Simulation summary

gas-phase reaction GaMe2F → GaMeF + Me
functional: PBE0-D3(BJ)
Ga-C bond distance to the departing ligand in the reactant complex: 1.941 Å
total Wiberg-Mayer bond order to the dissociating ligand: 0.88
relaxed force constant (1/compliance constant) of the scissile bond: 244 N/m
q_Bader(leaving ligand) in the reactant: -0.38 e
electronic dissociation energy with fragments kept at their geometries in the reactant: 355 kJ mol⁻¹